Calculated properties

Calculations on a V$_{\mathrm{S}}^{×}$ center (site 3 of 4) in monoclinic Mg$_{3}$Cd$_{3}$S$_{4}$Te$_{2}$ (Cm, No. 8) (supercell of 36 atoms) with DFT-r2SCAN yield an average outward displacement of the defect's nearest neighbors of -0.204 Å and a largest atomic shift in the host crystal of 0.894 Å.

Calculations on a V$_{\mathrm{Ti}}^{×}$ center in tetragonal TiRhCo$_{2}$ (P4/mmm, No. 123) (supercell of 32 atoms) with r2SCAN+rVV10 yield a density of states N(E) averaged over approximately E$_{F}$ ± 0.4 eV of 0.747 states/eV per atom, a near-E$_{F}$ spin polarization of -65.95 %, a total magnetization of the cell of 24.85 Bohr magnetons and a maximum atom-resolved spin moment of 1.789 Bohr magnetons.

Calculations on a V$_{\mathrm{Sb}}^{×}$ center in rhombohedral Al$_{7}$P$_{4}$Sb$_{3}$ (R3, No. 146) (relative to the pure elements, supercell of 42 atoms) with DFT-PBEsol yield an energy of formation of 3.32 eV.

With DFT-HSE06, we obtain for a H$_{\mathrm{i}}^{×}$ center in triclinic CaSc$_{2}$Zr$_{3}$N$_{6}$ (P$\bar{1}$, No. 2) (relative to the pure elements, supercell of 36 atoms) (remark: doubtful: it includes the strain energy of another functional's geometry) an energy of formation of 1.06 eV.

With DFT-r2SCAN, we obtain for rhombohedral KCaBr$_{3}$ (R$\bar{3}$, No. 148) a theoretical maximum gap around the Fermi energy of 5.437 eV and a theoretical highest occupied to lowest unoccupied eigenvalue gap of 5.437 eV.

Calculations on a Bi$_{\mathrm{Sb}}^{×}$ center (site 1 of 2) in triclinic Y$_{6}$As$_{2}$Sb$_{3}$Bi (P$\bar{1}$, No. 2) (supercell of 36 atoms) with OFR2 yield a density of states N(E) averaged over approximately E$_{F}$ ± 0.4 eV of 0.136 states/eV per atom.

With DFT-PBEsol, we obtain for a monoclinic ordered PbS$_{0.2}$Te$_{0.8}$(0 1 0) slab (C2/m, No. 12) (film thickness 9.0 Å) an electron affinity of 3.88 eV.

With DFT-PBEsol, we obtain for a B$_{\mathrm{N}}$ center (site 1 of 2) in monoclinic IrN$_{2}$ (P2$_{1}$/c, No. 14) (site fraction 1/24) a theoretical highest occupied to lowest unoccupied eigenvalue gap of 0.000 eV.

With DFT-PBEsol, we obtain for orthorhombic ordered Hf$_{0.25}$Zr$_{0.5}$Ti$_{0.25}$O$_{2}$ (Imm2, No. 44) an average distance between Zr and its 6 nearest neighbours of 2.092 Å.

Calculations on monoclinic V$_{5}$Pd (C2/m, No. 12) with DFT-PBEsol yield a Debye temperature from elastic constants of 436.2 K.

Calculations on a neutral Sn vacancy in Zn2SnAs3 (Cc) (36-atom cell, from the pure elements) with DFT-r2SCAN yield an energy of formation of 1.28 eV.

With rVV10, we obtain for a free-standing 2D crystal of monoclinic Hf$_{2}$PtS$_{3}$Se$_{3}$ (Cm, No. 8) (2L) (remark: doubtful) a VBM depth below vacuum of 5.80 eV.

With DFT-PBEsol, we obtain for monoclinic Ca$_{3}$PbGe$_{2}$O$_{8}$ (C2, No. 5) a ρ of 4.961 g/cc, an average nearest-neighbour interatomic distance of 1.938 Å, a length of lattice vector a of 6.376 Å, a b lattice parameter of 10.11 Å, a unit-cell edge length c of 6.997 Å and a conventional unit-cell parameter β of 116.9 °.

Calculations on tetragonal Mn$_{3}$Ir$_{2}$Pt$_{10}$Ga (P4mm, No. 99) (middle dopant pair) with r2SCAN+rVV10 yield a density of states N(E) averaged over approximately E$_{F}$ ± 0.4 eV of 0.716 states/eV per atom, a near-E$_{F}$ spin polarization of 24.89 %, a total magnetization of the cell of 12.55 Bohr magnetons and a maximum atom-resolved spin moment of 4.128 Bohr magnetons.

Calculations on a monoclinic MoGaO$_{3}$(1 1 0) slab (C2/c, No. 15) (film thickness 13.4 Å) with r2SCAN+rVV10 (remark: not the ground state) yield a maximum atom-resolved spin moment of 1.948 Bohr magnetons.

Calculations on monoclinic Sr$_{2}$Ag$_{2}$ZrS$_{5}$ (C2/m, No. 12) with DFT-PBEsol yield a Debye temperature from elastic constants of 299.4 K.

With optB88-vdW, we obtain for a neutral Hg vacancy (site 1 of 2) in Cd4Hg2Se5Te (P3m1) (48-atom cell, from the pure elements) (remark: doubtful: it includes the strain energy of another functional's geometry) an energy of formation of 1.40 eV.

Calculations on a V$_{\mathrm{Te}}^{×}$ center (site 1 of 4) in orthorhombic ordered Mg$_{0.125}$Cd$_{0.875}$Te (Fmm2, No. 42) (relative to the pure elements, supercell of 32 atoms) with DFT-HSE06 yield an energy of formation of 2.98 eV.

With DFT-PBEsol, we obtain for a (110)-oriented film of TiMoC (ca. 8 Å thick) a theoretical electronic band gap of 0.00 eV.

With revTPSS, we obtain for trigonal Yb$_{3}$Si$_{5}$ (P31m, No. 157) a density of states N(E) averaged over approximately E$_{F}$ ± 0.4 eV of 0.383 states/eV per atom.

Calculations on an orthorhombic Cd$_{3}$S$_{2}$Te(1 0 0) slab (Imm2, No. 44) (film thickness 4.3 Å) with PBEsol+D3(BJ) yield an electron affinity of 3.51 eV.

With DFT (LDA), we obtain for a CrB-type NbB(1 0 0) slab (film thickness 9.8 Å) an electron work function of 4.26 eV. As measured, NbB (Cmcm) has a work function of 3.58 eV (extrapolated to 0 K from linear high-temperature dependence).

Calculations on a Cd$_{\mathrm{Au}}$ center (site 4 of 5) in tetragonal Mg$_{3}$Au$_{12}$In (P4/mmm, No. 123) (site fraction 1/24) with MACE-MPA-0 (machine-learned potential) yield an energy of substitution of 0.11 eV.

With DFT-PBEsol, we obtain for a tetragonal CrRh$_{3}$(1 0 0) slab (I4/mmm, No. 139) (film thickness 7.5 Å) a surface formation energy of 2.85 J/m2.

Calculations on a Rb$_{\mathrm{Sr}}$ center in B1 SrO (site fraction 1/16) with vdW-DF-cx (remark: doubtful: it includes the strain energy of another functional's geometry) yield an energy of substitution of 4.73 eV.

Calculations on a Co$_{\mathrm{Pt}}$ center in orthorhombic PtCuPS$_{2}$ (Cmc2$_{1}$, No. 36) (site fraction 1/6) with DFT-r2SCAN yield a length of lattice vector a of 3.636 Å, a b lattice parameter of 15.71 Å, a unit-cell edge length c of 5.703 Å, an average bond length at the dopant site (6 nearest neighbors) of 2.295 Å and a per-atom volume change ΔV/V$_{0}$ of -1.822 %.

With DFT-PBEsol, we obtain for a V$_{\mathrm{Mo}}^{×}$ center in tetragonal MoMnIr$_{2}$ (P4/mmm, No. 123) (supercell of 32 atoms) (remark: doubtful) an average outward displacement of the defect's nearest neighbors of -0.008 Å and a largest atomic shift in the host crystal of 0.031 Å.

With rev-vdW-DF2, we obtain for rhombohedral Al$_{2}$SnI$_{6}$ (R3, No. 146) a theoretical electronic band gap of 2.01 eV.

With DFT-r2SCAN, we obtain for F substituting for O (4-fold site) in RbFeS2O8 (P-3) (1 in 24) (remark: not the ground state) a length of lattice vector a of 4.935 Å, a unit-cell edge length c of 8.176 Å, a ⟨d$_{NN}$⟩ at the dopant site of 1.603 Å and a per-atom volume change ΔV/V$_{0}$ of 0.845 %.

With PBEsol+DMFT, we obtain for an Ag$_{\mathrm{Ta}}^{×}$ center in cubic TaCo$_{4}$Ag (F$\bar{4}$3m, No. 216) (supercell of 24 atoms) a maximum long-time d-shell magnetic moment in the paramagnetic phase of 0.627 Bohr magnetons and a max. d-shell μ$_{inst}$ of 1.548 Bohr magnetons.

Calculations on Al2SnBr6 (R3) with evGW0@r2SCAN (remark: doubtful: the step to a band edge, which was taken from another method's bands, may not hold here) yield a theoretical electronic band gap of 4.34 eV.

Calculations on tetragonal BaLaF$_{5}$ (P4/mmm, No. 123) with DFT-HSE06 yield a theoretical electronic band gap of 8.18 eV.